Computed values

crystal, space group, case, functional, "c-axis phonon thermal conductivity κ_ph at T = 300 K (Boltzmann transport equation, r²SCAN meta-GGA) [W/(m·K)]"
V2Ba3Se8, I-43d, temperature: 300, r²SCAN, 0.36
Sn2TlCsS3, C2, temperature: 300, r2SCAN+rVV10, 0.61